First-principles data

HSE12 run on Ag2In2Zr2Te3Se3 (Pm, No. 6) (remark: doubtful: it includes the strain energy of another functional's geometry) finished: enthalpy of mixing ΔH_mix from the P21/m end members AgInZrTe3 and AgInZrSe3 = 28.34 meV/atom